Simulation summary

r2SCAN meta-GGA gives a pair made of substitutional Be on the Ga site and substitutional Te on the As site in CuAu-type InGaAs2 ((001) layers occupied alternately by In and Ga (in practice a mostly random solid solution), charge q = 0) (remark: such values missed their lab check; one k-point can split like atoms by about 0.3 eV) an initial-state contribution to the As 3d XPS binding-energy shift from the pristine crystal, averaged over 2 atoms 2.9 Å from the defect centre of -0.23 eV, an initial-state As 3d core-level binding energy shift relative to the pristine crystal for an atom 3.0 Å from the defect center of -0.24 eV, an initial-state contribution to the As 3d XPS binding-energy shift from the pristine crystal, averaged over 2 atoms 4.3 Å from the defect centre of 0.05 eV and an initial-state As 3d core-level binding energy shift relative to the pristine crystal for an atom 5.6 Å from the defect center of 0.09 eV.